| Formula | Case | Method | Remark | Shortest P-Ru bond length between adsorbate and surface [Å] |
|---|---|---|---|---|
| PH3 adsorbed on the bare (0001) facet of Ru | coverage 0.99 × 10¹⁴ cm⁻², molecular state | rev-vdW-DF2 | at best metastable, as a reacted form is lower in r2SCAN+rVV10 | 2.30 |